GaP (F-43m) with S on 3.12% of the P sites (7.7×10²⁰ cm⁻³), periodic array of neutral dopants, at the undoped r2SCAN lattice, no spin-orbit coupling; r2SCAN (remark: not checked against measurements); Fermi level above the conduction band edge (undoped host with as many electrons in rigid bands): 0.215 eV; density of states at the Fermi level (undoped host with as many electrons in rigid bands): 6.6e+21 per eV per cm³
B-site-doped BP (F-43m) with 6.7×10²⁰ C atoms per cm³ (1.56% of that sublattice), neutral dopants in a periodic supercell, undoped r2SCAN lattice parameters, without SOC; r2SCAN (remark: not checked against measurements); Fermi level above the conduction band edge (undoped host with as many electrons in rigid bands): 0.193 eV; density of states at the Fermi level (undoped host with as many electrons in rigid bands): 5.2e+21 per eV per cm³
Ga-doped MgZnO$_{2}$ (Pmc2₁), 12.5% Ga_Zn, 2.6×10²¹ cm⁻³, neutral dopants arranged periodically in an ordered alloy, fixed undoped r2SCAN cell, without spin-orbit interaction; r2SCAN (remark: not checked against measurements); Fermi level above the conduction band edge (undoped host with as many electrons in jellium): 1.576 eV
P-doped In$_{2}$O$_{3}$ (Ia-3, 9.5×10²⁰ cm⁻³, 3.12% of In sites substituted), neutral dopant in a periodic supercell, site coordinated by 6 O, undoped r2SCAN lattice parameters, site symmetry 2, without SOC; LAK on r²SCAN geometries (remark: not checked against measurements); Fermi level above the conduction band edge (undoped host with as many electrons in rigid bands): 1.654 eV; density of states at the Fermi level (undoped host with as many electrons in rigid bands): 2.4e+21 per eV per cm³
In2O3 (Ia-3) with Ce on 6.25% of the In sites (1.9×10²¹ cm⁻³), periodic array of neutral dopants, site beside 6 O, at the undoped r2SCAN lattice, site symmetry 2, no spin-orbit coupling; TASK on r²SCAN geometries (remark: not checked against measurements; another form is close in energy, and other methods may prefer it; dopant states pin the Fermi level, so the carrier count is an estimate); Fermi level above the conduction band edge: 0.804 eV
B-site-doped BAs (F-43m) with 5.7×10²⁰ Sn atoms per cm³ (1.56% of that sublattice), neutral dopants in a periodic supercell, undoped r2SCAN lattice parameters, without SOC; TASK on r²SCAN geometries (remark: not checked against measurements); Fermi level above the conduction band edge: 0.165 eV
heavily silicon-doped BP (F-43m, 2.7×10²¹ dopant atoms/cm³ on 6.25% of the boron sites), neutral dopants in a periodic supercell, undoped r2SCAN lattice parameters, without SOC; HSE06 on r²SCAN geometries (remark: not checked against measurements; the Fermi level is uncertain); Fermi level above the conduction band edge: 0.488 eV
Zn-site-doped ZnTe (F-43m) with 2.8×10²⁰ Al atoms per cm³ (1.56% of that sublattice), ordered doping with neutral centers, lattice parameters constrained to undoped r2SCAN+rVV10 values, excluding spin-orbit coupling; r2SCAN (remark: not checked against measurements; the sampled k-points may miss some valleys); Fermi level above the conduction band edge: 0.485 eV
heavily sulfur-doped BP (F-43m, 1.3×10²¹ dopant atoms/cm³ on 3.12% of the phosphorus sites), neutral dopants in a periodic supercell, undoped r2SCAN lattice parameters, without SOC; LAK on r²SCAN geometries (remark: not checked against measurements); Fermi level above the conduction band edge (undoped host with as many electrons in jellium): 0.297 eV
2H-CdSe (P6₃mc) doped with Cl at 6.25% of the Se sites (1.1×10²¹ Cl per cm³), ordered doping with neutral centers, lattice parameters constrained to undoped r2SCAN+rVV10 values, excluding spin-orbit coupling; LAK on r²SCAN geometries (remark: not checked against measurements); Fermi level above the conduction band edge: 1.332 eV
MgZnO2 (Pmc21) with Nb on 6.25% of the Mg sites (1.3×10²¹ cm⁻³), ordered alloy, periodic array of neutral dopants, at the undoped r2SCAN lattice, no spin-orbit coupling; r2SCAN (remark: not checked against measurements); Fermi level above the conduction band edge (undoped host with as many electrons in rigid bands): 1.096 eV; density of states at the Fermi level (undoped host with as many electrons in rigid bands): 2.3e+21 per eV per cm³
Si$_{3}$Ge:Te (P-4m2, [Te] = 3.8×10²⁰ cm⁻³, 3.12% of Ge sites), neutral dopants arranged periodically in an ordered alloy, fixed undoped r2SCAN cell, without spin-orbit interaction; TASK on r²SCAN geometries (remark: not checked against measurements); Fermi level above the conduction band edge (undoped host with as many electrons in rigid bands): 0.456 eV; density of states at the Fermi level (undoped host with as many electrons in rigid bands): 4e+21 per eV per cm³
AlP (F-43m) with Se on 3.12% of the P sites (7.6×10²⁰ cm⁻³), periodic array of neutral dopants, at the undoped r2SCAN lattice, no spin-orbit coupling; LAK on r²SCAN geometries (remark: not checked against measurements); Fermi level above the conduction band edge (undoped host with as many electrons in jellium): 0.324 eV
wurtzite CdSe (P63mc) with Al on 1.39% of the Cd sites (2.4×10²⁰ cm⁻³), periodic array of neutral dopants, at the undoped r2SCAN+rVV10 lattice, no spin-orbit coupling; r2SCAN (remark: not checked against measurements); Fermi level above the conduction band edge (undoped host with as many electrons in jellium): 0.815 eV
Si3Ge (P-4m2) with Bi on 0.521% of the Si sites (1.9×10²⁰ cm⁻³), ordered alloy, periodic array of neutral dopants, site beside 2 Si and 2 Ge, at the undoped r2SCAN lattice, site symmetry mm2, no spin-orbit coupling; LAK on r²SCAN geometries (remark: not checked against measurements; another form is close in energy, and other methods may prefer it; the sampled k-points may miss some valleys); Fermi level above the conduction band edge: 0.181 eV